We ran PBE+U on K₂CoMnF₈ [P2₁/c, no. 14] and found that its formation energy is -2.8 eV atom⁻¹.

We ran LDA on PdAu2Sn [Fm-3m] (remark: doubtful: it includes the strain energy of another functional's geometry) and found that its formation energy is -0.1 eV atom⁻¹.

When ordered Sr₀.₅Ba₀.₅HfO₃ [P4/mmm, no. 123] is calculated with r²SCAN, the formation energy is -3.6 eV atom⁻¹.

When Hf3SiO8 [Cmmm] (Pmmm order) is calculated with r²SCAN, the formation energy is -3.5 eV atom⁻¹.

We ran PET-OMat-S (machine-learned potential) on TaVRu₂ [P4/mmm, no. 123] and found that its formation energy is -0.3 eV atom⁻¹.

We ran r²SCAN on ordered Sr₀.₅Ca₀.₅NbO₃ [Fm3̄m, no. 225] and found that its formation energy is -3.0 eV atom⁻¹.

When ZrPt₃Si₄ [Pm, no. 6] is calculated with SevenNet-l3i5 (machine-learned potential), the formation energy is -0.7 eV atom⁻¹.

When indium(II) telluride [P6̄m2, no. 187] is calculated with PBE+D3 (remark: doubtful: it includes the strain energy of another functional's geometry), the formation energy is -0.3 eV atom⁻¹. Measurements on InTe (I4/mcm) find a formation enthalpy of -17.2 kcal/mol (298 K).

We ran PBE on willemite-II trisilicon tetranitride [I4̄3d, no. 220] (remark: doubtful: it includes the strain energy of another functional's geometry) and found that its formation energy is -1.0 eV atom⁻¹. In the lab, Si3N4 (β, P63) shows a formation enthalpy of -827.8 kJ/mol.

We ran rev-vdW-DF2 on ordered MoReS₀.₅Se₃.₅ [P3m1, no. 156] and found that its formation energy is -0.4 eV atom⁻¹.

We ran PBEsol on ordered Sn₀.₂₅Si₀.₇₅O₂ [Immm, no. 71] and found that its formation energy is -2.4 eV atom⁻¹.

We ran MACE-MPA-0 (machine-learned potential) on MnFe₂Co₂Ni₇ [P4̄m2, no. 115] and found that its formation energy is -0.1 eV atom⁻¹.